DFT results

formula & space group & functional & polycrystalline shear modulus in the Voigt-Reuss-Hill approximation [GPa] & Hill Young's modulus E$_{H}$ [GPa] & elastic constant C$_{11}$ [GPa] & elastic constant C$_{12}$ [GPa] & elastic constant C$_{13}$ [GPa] & elastic constant C$_{33}$ [GPa] \\
\hline
tetragonal YPdZnGe$_{2}$ & I$\bar{4}$m2 & MACE-MPA-0 (machine-learned potential) & 36.67 & 97.67 & 147.5 & 61.23 & 76.14 & 151.2 \\